First-principles data

Bi₂Sn₂Se₅ (P3̄m1) was studied in hybrid DFT (HSE06), where its calculated band gap E_g equals 0.59 eV.
NiMn₂(BO₃)₂ (Pnn2) (transition: Curie) was studied in r²SCAN+U fit to orders, where its mean-field estimate of the Curie point from J_ij fitted to spin-configuration energies equals 72 K, its θ_CW (fit to energies of magnetic configurations) equals -71 K, its spin-wave bandwidth (total-energy mapping method) equals 16 meV and its spin-wave stiffness D from energy mapping equals 88 meV Å².